First-principles data

Formula, Space group, System, Method, Remark, Result
Ta2NbCo3Si3 (001) surface, "Imm2, no. 44", no spin, DFT-r2SCAN, may be polar, surface energy per unit area 3.04 J m⁻²
AsS3, "P321, no. 150", -, "r²SCAN+rVV10, without spin-orbit coupling, over all directions", -, electron effective mass 1.88 m_0
AlVO4, "Cmcm, no. 63", -, G0W0@r²SCAN, -, "theoretical minimum direct band gap (G0W0+SOC) 5.57 eV; theoretical E_g,dir − E_g (G0W0+SOC) 0.00 eV"
MgTaN2, "R-3m, no. 166", -, DFT-r2SCAN, -, formation energy from the elements -1.28 eV per atom